Computed values

crystal & space group & system & functional & result \\
\hline
β-AlCuO$_{2}$ & - & - & PBEsol & mean electron effective mass 0.61 m_e \\
NiAg$_{2}$GeSe$_{4}$ & I-4, No. 82 & (110)-layered antiferromagnetic order & OFR2 & density of states within about 0.4 eV of the Fermi level 0.557 states/eV per atom; largest spin moment on one atom 0.747 μB \\